the gas-phase ligand exchange In(CH3)3 + SnCl4 → In(CH3)2Cl + Sn(CH3)Cl3
functional: ωB97X-D3(BJ)
singlet TS entropy relative to isolated reactants (T = 298 K, p = 1 bar): -186.5 J/(mol K)
zero-point energy of the singlet transition state relative to the separated reactants: 6.4 kJ mol⁻¹

oxidative addition reaction Pt(CH₂CHCH₂)₂ + CH₃OH → PtH(CH₂CHCH₂)₂(CH₃O) in the gas phase
functional: ωB97X-D3(BJ)
singlet TS entropy relative to isolated reactants (T = 298 K, p = 1 bar): -144.0 J/(mol K)
zero-point energy of the singlet transition state relative to the separated reactants: -9.9 kJ mol⁻¹